## InBi (Cmce), neutral In vacancy, 32-atom cell
DFT (r2SCAN) results
DOS within ~0.4 eV of E<sub>F</sub>: 0.517 states/eV per atom

## orthorhombic AuAlS<sub>2</sub> (Ibam)
vdW-DF2 results
incompressibility: 25 GPa

## tetragonal Hg<sub>2</sub>STe (I-42d), (110) slab, slab thickness = 6.6 Å
hybrid DFT (HSE06) results
remark: doubtful: it includes the strain energy of another functional's geometry
surface energy σ: 0.17 J/m^2

## SrTa4O11 (P6322), Si substituting for O (site 3 of 3), 1 in 22
hybrid DFT (HSE06) results
length of lattice vector a: 6.240 angstrom
lattice constant c: 12.38 angstrom
mean distance between the dopant and its 2 nearest neighbours: 2.176 angstrom
volume change per atom: 1.359 %

## cubic BeZn<sub>3</sub>S<sub>4</sub> (P-43m)
hybrid DFT (HSE06) results
v<sub>L</sub> (polycrystal): 5.988 km/s
polycrystalline transverse sound velocity: 3.295 km/s
Debye temperature (elastic): 414.0 K

## tetragonal MnRh<sub>2</sub>Sb (I4/mmm)
MACE-MPA-0 (machine-learned potential) results
remark: without LO-TO splitting
highest Γ-point phonon frequency: 202 cm⁻¹

## tetragonal Ga<sub>5</sub>As<sub>4</sub>Sb (I-4), (100) slab, slab thickness = 13.6 Å
hybrid DFT (HSE06) results
EA: 3.41 eV

## 1T-titanium disulfide, zinc dopant on a titanium site, 1 in every 9 substituted
DFT (r2SCAN) results
remark: doubtful: it includes the strain energy of another functional's geometry
substitution energy: 4.96 eV

## TlHgInBrCl5 (P1)
DFT (r2SCAN) results
mean bond length at the Br site for 2-fold coordination: 2.711 angstrom

## BaMg2S3 (Immm), (010) surface, 5.2 Å film
WC results
remark: doubtful: it includes the strain energy of another functional's geometry
surface energy σ: 0.49 J/m^2

## tetragonal K<sub>2</sub>NaIrCl<sub>6</sub> (I4/m), sulfur dopant on a chlorine site (2-fold site), 1 in every 18 substituted
SevenNet-l3i5 (machine-learned potential) results
substitution energy: 1.78 eV

## ScIn2CrO6 (R3)
DFT (r2SCAN) results
magnetization M: 0.30 μB/atom

## Sc4ZrNi5 (P4/mmm)
MACE-MPA-0 (machine-learned potential) results
lowest zone-center optical phonon frequency (negative if imaginary): 49.63 cm⁻¹

## trigonal Pd<sub>2</sub>Ge (P31m), bismuth dopant on a germanium site (site 1 of 2), 1 in every 9 substituted
r2SCAN+SOC results
remark: doubtful: it includes the strain energy of another functional's geometry
substitution energy: 1.98 eV

## monoclinic Pd<sub>8</sub>Sn<sub>3</sub>Pb (Pm)
PET-MAD-S 1.6 (machine-learned potential) results
atomic volume: 17.2 Å3/atom

## trigonal Co<sub>7</sub>Pd<sub>4</sub>Ni<sub>3</sub> (P3m1), platinum dopant on a palladium site (site 4 of 4), Pt doping level: 8.33%
DFT (r2SCAN) results
DOS within ~0.4 eV of E<sub>F</sub>: 0.895 states/eV per atom
spin polarization near the Fermi level: -62.62 %
largest single-site spin moment (m<sub>max</sub>): 2.060 Bohr magnetons